DFT results

| Crystal | Symmetry | Method | Remark | Excess enthalpy over a mechanical mixture of P4/mmm ScFeCo₂C and P4/mmm ScCuCo₂C [meV/atom] |
|---|---|---|---|---|
| Sc₂FeCuCo₄C₂ | I4/mmm | r²SCAN | doubtful: the cell and its end members may not have kept one structure | 16.39 |